reaction chd* → cyclo[CH2CHCHCHCHCH]* + H* on Mo(110) precovered with 1.7 PhEt per nm², 1.75 nm² cell, PhEt: ethylbenzene, chd: 1,3-cyclohexadiene; harmonic transition-state theory on optB88-vdW//rev-vdW-DF2 (remark: the same calculation in rev-vdW-DF2 missed its lab check on clean surfaces' barriers; the layer rearranges into a higher form than its reference, and a lower one may exist; the search may have missed a lower arrangement of the layer; any barrier to entering the layer is left out; may be too fast, as any rise to the separated fragments isn't counted); common logarithm of the reaction probability per surface collision from the gas phase at 300 °C, layer blocking not included: 0.0
decomposition of surface-bound HCOOH to surface-bound HCOO and H on Ru(0001) with 5.9 coadsorbed CO per nm², slab area 1.02 × 10⁻¹⁴ cm² per cell; harmonic transition-state theory on RPBE//rev-vdW-DF2 (remark: any barrier to entering the layer is left out); common logarithm of the reaction probability per surface collision from the gas phase at 300 °C, layer blocking not included: -7.9
reaction IrCp(CO)2* → Ir(cyclo[CCHCHCHCH])(CO)2* + H* on Ir(111) precovered with 5.6 NH per nm², slab area 1.61 × 10⁻¹⁴ cm² per cell; harmonic transition-state theory on RPBE//rev-vdW-DF2 (remark: the layer has a lower arrangement that the search missed; counts from the reactant's rearranged layer; the top may be too high, as its layer is in a higher form than the reactant's; the search may have missed a lower arrangement of the layer; may be too fast, as any rise to the separated fragments isn't counted); common logarithm of the reaction probability per surface collision from the gas phase at 300 °C, layer blocking not included: -16.2
reaction Rh(EtCp)(chd)* → Rh(cyclo[C(CHCH3)CHCHCHCH])(chd)* + H* on Rh(111) precovered with 7.6 CO per nm², 1.57 nm² cell, chd: 1,3-cyclohexadiene; harmonic transition-state theory on rev-vdW-DF2 (remark: this method missed its lab check on clean surfaces' barriers; any barrier to entering the layer is left out; may be too fast, as any rise to the separated fragments isn't counted); common logarithm of the reaction probability per surface collision from the gas phase at 300 °C, layer blocking not included: 0.0